Computed values

According to scalar-relativistic MP2, an isolated pair of neutral Na and Zr atoms (lowest electronic state found, relative to the separate atoms) (remark: not checked against measurements) has an E_int at R = 1.3 Å of 27.47 eV, an E_int at R = 1.4 Å of 18.84 eV, an E_int at R = 1.5 Å of 12.88 eV and an E_int at R = 1.6 Å of 8.926 eV. At the r2SCAN+rVV10 level, the etch step (*N)2(*NH)Si(OH) + HCl(g) → (*N)2SiCl(OH)···*NH2 (HCl adding across the Si-N back bond (to *NH)) on β-Si3N4(0001) slab capped with 6.0 OH/nm² and 6.0 NH/nm² (1.50 nm² surface cell) (remark: not checked against measurements; the surface is metastable, as it has a lower form) shows an adsorption energy E_ads before reaction (negative = exothermic) of -0.38 eV and a reaction energy from separated reactants to product at the most favorable site found of 1.13 eV. At the r2SCAN+rVV10 level, a loss peak (mostly the antisymmetric deformation of CH3 bonded to Si) in the infrared difference spectrum (after less before, reacting groups only, field normal to the surface, 20 cm-1 line width) of the step SiH2CH3* → SiH* + CH4(g) (at two bonded surface atoms (Si-SiH2CH3 and Si-H)) on otherwise H-saturated Si(110) surface (cell area 1.3 nm²) (remark: not checked against measurements; this method's intensities are noisy on Si and Ge, and weak ones by twofold or more; the product may have lower forms) shows a loss of infrared intensity per cell, expressed as that of a single line of equal height of 3.5 km/mol. At the rev-vdW-DF2//r2SCAN+rVV10 level, an initially pristine α-quartz SiO2(0001) siloxane surface in which 1.4 oxygen atoms per nm² have each been exchanged for 2 Cl (1.44 nm² surface cell) (remark: a rebuilt layer, which a real surface needn't reach) shows a change in the vacuum level from the unmodified surface, with potentials aligned deep in the slab of 0.03 eV.